rhombohedral ZnHg3S3Te in R3m, No. 160 was studied in LDA, where its computed energy gap equals 0.00 eV.

Within HISS, tetragonal Rh2CoTa in P4/mmm, No. 123 is found to have a cell volume per atom of 13.3 Å3/atom.

Within HSE06, monoclinic tellurium dioxide in C2, No. 5 (pressure: 1.5 GPa) is found to have a computed energy gap of 4.28 eV. As measured, TeO2 (amorphous) at ambient pressure has an optical gap of 3.79 eV (bulk glass).

Within LDA, orthorhombic NbTa2N3 in Amm2, No. 38 (remark: doubtful: it includes the strain energy of another functional's geometry) is found to have a formation energy of -1.80 eV per atom.

rhombohedral Sc3S2 in R-3m, No. 166 (+6.75% shear deformation between [11-20] and [0001]) was studied in PBEsol, where its minimum optical phonon frequency ω_min at the Γ point (imaginary modes negative) equals 109.4 1/cm.

Within TASK, ScInAlN3 in P3m1 (remark: doubtful) is found to have a hole eff. mass (directional harmonic avg.) of 0.706 m_0.

monoclinic NiCu4 in C2/m, No. 12 was studied in r²SCAN, where its electron-phonon mass enhancement parameter λ equals 0.092 and its mean free path l_e of conduction electrons at room temperature equals 35.41 nm.

Mg3Hg3S4Te2 in P3m1 was studied in MACE-MPA-0 (machine-learned potential), where its cell volume per atom equals 28.9 Å3/atom.

Within HSE06, rhombohedral TiMo2S3Se3 in R3, No. 146 (in the unit cell of Zr2TiS3Se3) is found to have a net magnetic moment μ of 0.44 μB/atom.

Within SCAN, cubic PdCuSc2 in Fm-3m, No. 225 (in the unit cell of Sc2PtPd) is found to have a density of states N(E) averaged over approximately E_F ± 0.2 eV of 0.649 states/eV per atom and a Fermi velocity averaged over the Fermi surface of 5.576 10⁵ m/s.

PbGe2 in Imm2 was studied in MACE-MPA-0 (machine-learned potential), where its bulk elastic modulus equals 42 GPa.

Within MACE-MPA-0 (machine-learned potential), rhombohedral Sn7STe6 in R-3m, No. 166 is found to have a cell volume per atom of 31.5 Å3/atom.

ScAlN2 in Pmmn (+3% uniaxial strain along [100], other dimensions held) was studied in PBEsol, where its computed energy gap equals 0.87 eV.

Within r²SCAN, tetragonal SnTiO4 in I4_1md, No. 109 (remark: doubtful: two programs disagree under PBEsol) is found to have a static dielectric constant κ of 98.7.

tetragonal Na2K2SSe in P4mm, No. 99 was studied in PBEsol, where its maximum zone-centre phonon frequency ω_max of the modelled cell equals 234.4 1/cm.

Within HSE06, CsKSb2STe2Se in P1 is found to have an avg. distance from Cs to its 5 NNs of 3.669 angstrom.

Within MGGAC, Hf3Pd2Zn in P4mm is found to have a density of states N(E) averaged over approximately E_F ± 0.2 eV of 0.771 states/eV per atom.

Within HSE06, cubic Ru3VB in Pm-3m, No. 221 (remark: doubtful: it includes the strain energy of another functional's geometry) is found to have a formation energy of -0.12 eV per atom.

Within PBEsol, cubic Li3K5O4 in P-43m, No. 215 is found to have an electron effective mass m* of 0.44 m_0.

Within r²SCAN, trigonal Ca3SSe2 in P-3m1, No. 164 is found to have a theoretical density of 3.407 g/cm^3, a ⟨d_NN⟩ of 2.921 angstrom, a lattice parameter along the a axis of 4.145 angstrom, a c lattice constant of 10.16 angstrom and a mean distance d_avg of the 6 nearest atoms from the Ca site of 2.932 angstrom.

SrAl4O7 in C2/c (-1% biaxial strain in the (001) plane) was studied in PBEsol (remark: without LO-TO splitting), where its highest phonon wavenumber at q = 0 (without LO–TO splitting) equals 948 1/cm.

Within HSE03, LiNbOsGe in F-43m is found to have an electron effective mass m* of 0.34 m_0.

Within PBEsol, monoclinic TiTl2Br6 in C2/m, No. 12 (in the unit cell of Tl2ZrBr6) (remark: without LO-TO splitting) is found to have a highest phonon wavenumber at q = 0 (without LO–TO splitting) of 245 1/cm.

trigonal AlB2P3 in P3m1, No. 156 (pressure: 4 GPa) was studied in PBE0-1/3, where its computed minimum direct band gap equals 3.389 eV.

orthorhombic nitinol in Pnma, No. 62 (in the unit cell of TiIr) was studied in r²SCAN (remark: doubtful: the average over energy may be far from the value at the Fermi level itself, and can even change the other way), where its density of states N(E) averaged over approximately E_F ± 0.2 eV equals 0.826 states/eV per atom.

Within r²SCAN, orthorhombic PbMn4Ca2Ge3 in Amm2, No. 38 (remark: doubtful) is found to have a bulk elastic modulus of 59 GPa.

Within r²SCAN, cubic Zn2AuTi in F-43m, No. 216 is found to have a cell volume per atom of 15.3 Å3/atom.

cubic Al2Mg6N in Fm-3m, No. 225 (in the unit cell of Mg6In2N) was studied in HSE06, where its minimum optical phonon frequency ω_min at the Γ point (imaginary modes negative) equals 100.4 1/cm.

Within WC, orthorhombic Cu4CdSrO6 in Pmm2, No. 25 (+1.2% equibiaxial strain in (001)) is found to have a computed energy gap of 0.00 eV.

tetragonal Mg4RbP2As in P4/mmm, No. 123 (+2.4% strain applied along the [100] axis) was studied in PET-OMat-S+D3(BJ) (machine-learned potential), where its energy relative to the unstrained structure equals 3.625 meV per atom and its uniaxial stress σ (positive in tension) equals 2.006 GPa.

Within PET-OMat-S (machine-learned potential), NiB2 in Pmmn is found to have a cell volume per atom of 8.0 Å3/atom.

Within PET-MAD-S 1.6+D3(BJ) (machine-learned potential), orthorhombic CdMg2Te3 in Cmc2_1, No. 36 is found to have a minimum optical phonon frequency ω_min at the Γ point (imaginary modes negative) of 30.48 1/cm.